{"compound": "Ruddlesden-Popper distrontium titanate", "method": "GGA-PBEsol", "formation energy [eV atom⁻¹]": -3.18, "expt.": "formation enthalpy = -2287.4 kJ/mol (298 K)"}
{"compound": "FeSi-type ruthenium monosilicide", "method": "PET-OMAD-S (machine-learned potential)", "average volume per atom [Å³ per atom]": 12.9}
{"compound": "Mn2CoPdNi2", "space_group": "P4/mmm, tetragonal", "system": "P = 4 GPa", "method": "HSE06", "remark": "doubtful: the cell isn't fully relaxed", "magnetic moment [μB per atom]": 2.11}
{"compound": "C2N2Te2", "space_group": "P2_12_12_1, orthorhombic", "method": "PET-OMat-S+D3(BJ) (machine-learned potential)", "remark": "doubtful: it relaxed to a cell whose proportions differ from the given one's by over 8%", "average volume per atom [Å³ per atom]": 23.5}
{"compound": "BaCa2Zn2Ga2", "space_group": "R-3m, rhombohedral", "method": "r²SCAN", "average volume per atom [Å³ per atom]": 26.9}
{"compound": "Zn6LaSc", "space_group": "P4/mmm, tetragonal", "method": "PET-OMAD-S (machine-learned potential)", "formation energy [eV atom⁻¹]": -0.21}
{"compound": "AgCd2InS4", "space_group": "Cm, monoclinic", "method": "SCAN", "formation energy [eV atom⁻¹]": -0.67}
{"compound": "CaScIrPt", "space_group": "Amm2", "method": "r²SCAN", "remark": "doubtful: it relaxed to a cell whose proportions differ from the given one's by over 8%", "average volume per atom [Å³ per atom]": 19.8}
{"compound": "Re3Se2Te4", "space_group": "P3m1", "method": "r²SCAN+D3(BJ)", "calculated density [g/cm3]": 9.056, "average nearest-neighbor distance [angstrom]": 2.628, "lattice parameter a [angstrom]": 3.575, "cell length c [angstrom]": 20.33, "average distance from the Re site to its 6 nearest neighbors [angstrom]": 2.629}
{"compound": "Pb5CdSe3Te3", "space_group": "P3m1, trigonal", "method": "MACE-MPA-0 (machine-learned potential)", "remark": "without LO-TO splitting", "ω_max(Γ) [cm⁻¹]": 158}
{"compound": "monoclinic Cr5Te8", "space_group": "C2/m, monoclinic", "method": "MACE-MPA-0 (machine-learned potential)", "formation energy [eV atom⁻¹]": -0.24}
{"compound": "cotunnite-type CaH2", "space_group": "Pnma", "method": "HSE06", "calculated band gap Eg [eV]": 4.06}
{"compound": "FeCo4Pt", "space_group": "P6/mmm", "method": "HISS", "calculated band gap Eg [eV]": 0.00}
{"compound": "NaAc2FeSe6", "space_group": "Fm-3m", "method": "HSE06", "remark": "doubtful: it includes the strain energy of another functional's geometry", "formation energy [eV atom⁻¹]": -1.13}
{"compound": "GdMoO4", "space_group": "I41/amd", "method": "PBEsol+DMFT", "maximum PM-phase persistent d-shell moment [Bohr magnetons]": 0.822, "largest instantaneous d-shell magnetic moment [Bohr magnetons]": 1.635}
{"compound": "V5Pd", "space_group": "C2/m, monoclinic", "method": "r²SCAN+rVV10", "formation energy [eV atom⁻¹]": -0.13}
{"compound": "NiCo6Al", "space_group": "P4/mmm, tetragonal", "method": "LDA", "magnetic moment [μB per atom]": 1.06}
{"compound": "Co3Pd2", "space_group": "P4/mmm, tetragonal", "method": "LDA (VWN)", "calculated band gap Eg [eV]": 0.00}
{"compound": "Cs4CdZnSn2", "space_group": "C2/m", "method": "TPSSh", "calculated min. direct gap [eV]": 0.870}
{"compound": "aluminum(III) oxide (Al2O3)", "space_group": "P6_3/mmc, hexagonal", "method": "MACE-MPA-0+D3(BJ) (machine-learned potential)", "compression modulus [GPa]": 225, "expt.": "Al2O3 (R-3c): bulk modulus = 252 GPa (300 K, isothermal, isotropic average from single-crystal moduli)"}
{"compound": "Pt8Ni", "space_group": "I4/mmm, tetragonal", "method": "WC", "magnetic moment [μB per atom]": 0.23}
{"compound": "Cs4BiAsO5", "space_group": "Cm, monoclinic", "method": "v2-sregTM", "absorption edge at α = 10 μm⁻¹ [eV]": 2.787, "reflectance R at λ = 589 nm [%]": 12.13, "refractive index at 589 nm": 2.069, "extinction coefficient k at 589 nm": 0.000, "refractive index at 193 nm": 1.742, "extinction coefficient k at 193 nm": 0.806}
{"compound": "TaFeGa5", "space_group": "P4/mmm, tetragonal", "method": "r²SCAN", "average DOS within approximately ±0.2 eV of the Fermi level [states/eV per atom]": 0.465}
{"compound": "CsPtF6", "space_group": "R-3m", "method": "PET-MAD-S 1.6 (machine-learned potential)", "lowest optical phonon frequency at Γ (imaginary shown as negative) [cm⁻¹]": -39.63}
{"compound": "XeC2O4F2", "space_group": "C2/m, monoclinic", "system": "P = 1 GPa", "method": "rVV10", "lowest optical phonon frequency at Γ (imaginary shown as negative) [cm⁻¹]": 64.21}
{"compound": "Ta4Au", "space_group": "I4/m, tetragonal", "method": "SevenNet-0 (machine-learned potential)", "remark": "doubtful: it relaxed to a cell whose proportions differ from the given one's by over 8%", "average volume per atom [Å³ per atom]": 18.5}
{"compound": "ThFe2Si2", "space_group": "I4/mmm", "system": "-3.6% uniaxial strain along [100]", "method": "PET-OMat-S (machine-learned potential)", "average volume per atom [Å³ per atom]": 15.5}
{"compound": "NaAuS2", "space_group": "Cmcm", "method": "r²SCAN", "average volume per atom [Å³ per atom]": 25.4}
{"compound": "ScZrTaO6", "space_group": "P4_2nm, tetragonal", "method": "HSE06+BSE", "Eb (lowest direct exciton) [eV]": 0.457, "n_BSE(589 nm)": 2.332}
{"compound": "Cd2Mg4S5Se", "space_group": "P3m1, trigonal", "system": "shear strain of +1.5% between the [11-20] and [0001] directions", "method": "HSE06", "average nearest-neighbor distance [angstrom]": 2.485, "d_min(Se–first shell) [angstrom]": 2.573, "largest Se–ligand distance in the first coordination shell [angstrom]": 2.602}
{"compound": "HfTi3Co2Au2", "space_group": "Cm, monoclinic", "system": "P = 5 GPa", "method": "mBEEF", "calculated band gap Eg [eV]": 0.00}
{"compound": "TaW3", "space_group": "Immm", "system": "+1.5% biaxial strain in the (100) plane", "method": "r²SCAN", "largest W–ligand distance in the first coordination shell [angstrom]": 2.820, "lattice strain perpendicular to the (100) planes [%]": -1.108}